Calculations on O substituting for N (ON) (next to 6 Hf) in cubic ordered Hf0.75Zr0.25N in Pm-3m (sublattice concentration 1/16) with DFT (LDA) yield a DOS near E_F (about ±0.4 eV) of 0.295 states/eV per atom.
With DFT (LDA), we obtain for Sr2RuSnO6 in I4/m (remark: not the ground state) a DOS near E_F (about ±0.4 eV) of 0.398 states/eV per atom, a spin polarization near E_F of -68.32 % and a highest spin moment of any atom of 1.025 μB.